Calculations on the ligand transfer F* + Al(CH3)3 → CH3* + AlF(CH3)2, which hands CH3 to a top Hf atom (originally bonded to 5 F and 3 O; already with 1 CH3 in place of as many F) on F-terminated m-HfO2(-111) (18.3 F nm⁻²) (1.31 nm² cell) with HSE06-D3(BJ)//r2SCAN+rVV10 (remark: r2SCAN+rVV10 missed its lab check on barriers; a higher saddle may lie on the way; a surface atom is also pulled from its site; the product has a lower form; the starting surface has a lower form; the surface is metastable, as it has a lower form) yield a maximum energy climb along the path through desorption, from any state to a later one of 2.47 eV.
With RPBE//r2SCAN+rVV10, we obtain for the ligand transfer F* + In(CH3)3 → CH3* + InF(CH3)2, which hands CH3 to a top Zr atom (originally bonded to 6 F) on β-ZrF4(100) (1.54 nm² cell) (remark: r2SCAN+rVV10 missed its lab check on barriers; a lower path may exist; a more strongly bound state lies off this path) a maximum energy climb along the path through desorption, from any state to a later one of 1.17 eV.
With HSE06-D3(BJ)//r2SCAN+rVV10 with a ωB97M-V cluster correction, we obtain for the reaction O-Y(C5H5)2* + H2O → O-Y(C5H5)(OH)* + CpH (co-reactant's ligand exchange; following O-H* + YCp3 → O-Y(C5H5)2* + CpH; the grafted Y is bonded to one O and one OH of the surface) on α-cristobalite SiO2(101) surface with 4.9 single silanol groups/nm² (1.63 nm² cell) (remark: r2SCAN+rVV10 missed its lab check on barriers; the path ends above the lowest product, and the step's own rise may be far lower) a largest energy rise from any state to any later state along the reaction coordinate, including product desorption of 1.86 eV.
Calculations on the ligand transfer F* + SiCl2(CH3)2 → Cl* + SiFCl(CH3)2, which hands Cl to a top Li atom (originally bonded to 5 F) on LiF(100) (1.18 nm² cell) with r2SCAN+rVV10 (remark: this method missed its lab check on barriers; a lower path may exist; the product has a lower form) yield a maximum energy climb along the path through desorption, from any state to a later one of 1.91 eV.